Computed values

Within r2SCAN meta-GGA, hexagonal Zr3NiCu2Al3 (10-10) (P-62m, no. 189) (d_slab = 22.5 Å) is found to have a mean nearest-neighbour (NN) spacing of 2.545 Å, a film thickness t from the outermost nuclear positions of 21.16 Å and a shortest interatomic distance of 2.466 Å.
The (110) surface of LaSc2Al3 (P4/mmm) (9.8 Å film) was studied in mBEEF, where its D(E) averaged from about 0.2 eV below to about 0.2 eV above EF equals 0.497 states/eV per atom.
Sn3GeO8 (Immm) was studied in HSEsol, where its calculated energy gap equals 2.84 eV.
orthorhombic GeSbTe (Pnna, no. 52) was studied in HSE06+D3(BJ), where its calculated minimum direct band gap equals 1.245 eV and its hole eff. mass (directional harmonic avg.) equals 0.658 m_0.
A calcium atom occupying a sodium lattice site (CaNa) (7-fold site) in orthorhombic Na2PdS2 (Cmc21, no. 36) (1/12 substitution) was studied in r²SCAN+SOC, where its energy of substitution equals -1.29 eV.
A lithium atom occupying a cadmium lattice site (LiCd) in tetragonal Rb2SrCdAs2 (P-4m2, no. 115) (1/4 substitution) was studied in r²SCAN+D3(BJ), where its net magnetic moment of the simulation cell (spin only) equals 1 Bohr magnetons and its largest on-site spin moment equals 0.135 Bohr magnetons.
monoclinic CdIn2S2Se2 (C2, no. 5) was studied in r²SCAN50, where its calculated widest gap in the density of states around EF equals 4.621 eV and its calculated E_gap (HOMO-LUMO) equals 4.621 eV. Measurements on CdIn2S2Se2 (phase not stated) find a band gap of 1.95 eV (298 K).
Within TM, Bi substituting for Mg in MgAu2F8 (P21/c) (1 in 4) is found to have a net magnetic moment of the simulation cell (spin only) of 0.999 Bohr magnetons and a largest on-site spin moment of 0.609 Bohr magnetons.
tetragonal TaMo6 (100) (I4/mmm, no. 139) (d_slab = 4.7 Å) was studied in HSE06 hybrid DFT, where its calculated energy gap equals 0.00 eV.
Within HSE06 hybrid DFT, trigonal ordered In0.75Al0.25Sb (P3m1, no. 156) is found to have a V/N of 33.6 A^3/atom.
rhombohedral La2FePdO6 (11-20) (R-3, no. 148) (d_slab = 8.5 Å) was studied in r2SCAN meta-GGA (remark: not the ground state), where its mean nearest-neighbour (NN) spacing equals 2.005 Å, its film thickness t from the outermost nuclear positions equals 7.813 Å and its shortest interatomic distance equals 1.766 Å.
orthorhombic GaAlAsSb (010) (Pmm2, no. 25) (d_slab = 10.5 Å) was studied in r²SCAN+D3(BJ)-ATM, where its ionization potential equals 4.91 eV.